Task: estimate the PBEsol result for Hf2TaC2 [R-3m].
Answer: Drude plasma energy (mean over directions) 3.671 eV, Drude plasma energy (in the basal plane) 3.606 eV, Drude plasma energy (along c) 3.797 eV, resistivity times mean free path, ρλ (mean over directions) 12.74 10⁻¹⁶ Ω m², resistivity times mean free path, ρλ (in the basal plane) 12.28 10⁻¹⁶ Ω m² and resistivity times mean free path, ρλ (along c) 13.77 10⁻¹⁶ Ω m²

Task: estimate the PBEsol result for RuWTa2 [Fm-3m].
Answer: Drude plasma energy (mean over directions) 3.994 eV and resistivity times mean free path, ρλ (mean over directions) 20.11 10⁻¹⁶ Ω m²

Task: estimate the r2SCAN result for AgPdSr2N [P4/mmm] (remark: doubtful).
Answer: Drude plasma energy (mean over directions) 3.256 eV

Q: What does PBEsol give for Ni4ScMg [F-43m]?
A: The Drude plasma energy (mean over directions) is 3.785 eV, the resistivity times mean free path, ρλ (mean over directions) is 11.73 10⁻¹⁶ Ω m², the Poisson's ratio (Hill average) is 0.286, the longitudinal speed of sound in a polycrystal is 6.228 km/s, the transverse speed of sound in a polycrystal is 3.408 km/s and the elastic Debye temperature is 482.8 K.